[TASK on r2SCAN+rVV10 geometries] wurtzite-phase Al0.67Sc0.33N (0001) layer between two grounded Rh-terminated RhAl (001) contacts, 8 cation layers thick, ordered alloy with zigzag minority-cation chains, CsCl-type RhAl strained to match the film, abrupt interfaces, single domain (remark: not checked against measurements; the electrode is strained by up to 5.3%): out-of-plane electric field in the film (negative if it opposes the polarization) = -5.9 MV/cm
[RPBE at r2SCAN's lattice] sapphire (Al2O3), N dopant on an O site, charge +3, C1 symmetry, local vibrational mode: the only one (remark: its lab check passed, but had no case like this; the structure may be metastable in r2SCAN; may lie within the host's longitudinal optical band): harmonic wavenumber = 865 cm-1
[RPBE//rev-vdW-DF2] reaction Ni(Cp)* + H* → Ni* + CpH* on Ni/Si-terminated NiSi(111) (remark: this method puts whole depositions too far uphill): reaction energy (each species adsorbed separately) = 0.30 eV
[r2SCAN] amorphous oxide with a metal composition of In:Ga:Zn = 4:2:3, In atom (bonded to 6 O; 3.96 Å from the defect) at an O vacancy holding one H (charge +1; as H on metal; the missing O was bonded to 1 In, 1 Ga and 1 Zn; nearest metals Ga at 1.8 Å, In at 2.1 Å, Zn at 2.4 Å, In at 3.2 Å and Zn at 3.3 Å) (remark: such values missed their lab check, which had only other elements; a learned potential made the glass): quadrupole coupling C_Q of ¹¹⁵In = -107 MHz, field-gradient asymmetry η = 0.12
[r2SCAN+rVV10] hydrogen-terminated 4H-SiC(000-1) surface with bilayer-high steps, gain peak (mostly the Si-H stretch of SiH3 bonded to Si) in the infrared difference spectrum (after less before, reacting groups only, field normal to the surface, 20 cm-1 line width) of the step SiH2(g) + H* → SiH3* (at a surface Si atom at a step's edge; with very narrow terraces), lateral cell size 2.6 nm² (remark: not checked against measurements; the product may have lower forms): infrared intensity gained (per cell, as that of one line of the same height) = 40 km/mol
[r2SCAN on r2SCAN+rVV10 geometries] bare Mo(110), C atom (bonded to 2 H and 2 C; one of 2 alike) of intact adsorbed (benzene)(1,3-cyclohexadiene)ruthenium, coverage 0.89 per nm² (remark: partly dissociated, with a bond stretched by over 18%): Bader charge of C (ground state) = 0.07 e
[optB88-vdW//rev-vdW-DF2] H loss from cyclo[C(CH2)CCCCHCH]* to the surface, giving cyclo[C(CH)CCCCHCH]* + H*, on Ru(10-15) (remark: the same calculation in rev-vdW-DF2 missed its lab check): activation barrier from the adsorbed reactant = 0.79 eV
[RPBE//rev-vdW-DF2] reaction Rh(CH2CHCHCH2)Cp(g) → Rh(s) + 25/4 C(s) + 11/4 CH4(g) (remark: this method missed its lab check, putting depositions too far uphill): electronic reaction energy = -3.77 eV, reaction free energy with each gas at 1 bar (200 °C) = -4.73 eV, reaction free energy with each gas at 1 bar (300 °C) = -4.91 eV, reaction free energy with each gas at 1 bar (400 °C) = -5.08 eV
[CCSD(T)//ωB97X-D3(BJ)] gas-phase dissociative electron attachment e⁻ + GeH2(NMe2) → GeH2⁻ + NMe2 (remark: not checked against measurements): thermochemical threshold energy at 0 K = 1.07 eV
[r2SCAN+rVV10] CO adsorbed on Si(110)-(1×1)-H with monolayer H termination of the top Si atoms, undissociated, 0.80 molecules/nm²: net Bader charge on the adsorbate = -0.01 e, vacuum level shift on adsorption = -0.02 eV
[r2SCAN+rVV10] AbA-BaB-AbA-stacked MoS2/WS2/WS2 heterotrilayer (bottom layer first), stacking written from the bottom layer up, anion sites capitalized, lattice mismatch fully accommodated by strain (remark: not checked against measurements): spacing between the facing atomic planes of layers 1 and 2 (from the bottom) = 3.125 Å, spacing between the facing atomic planes of layers 2 and 3 (from the bottom) = 3.133 Å
[HSE06 ΔSCF on r2SCAN geometries] Ga1 In1 O4 Zn1 (P2/m, #10), defect pair of an Al dopant on a Ga site and a Li dopant on a Zn site, Ga and Zn ordered in rows, charge -1, atom: O with 1 Ga at 1.85 Å, 1 Zn at 1.95 Å, 1 Al at 1.98 Å and 1 Li at 1.99 Å, 2.0 Å from the defect (remark: such values missed their lab check): core-level O 1s binding-energy shift (relative to the same site in the perfect crystal) = -0.64 eV, core-level O 1s binding-energy shift (relative to the mean over O's sites in the perfect crystal) = -0.58 eV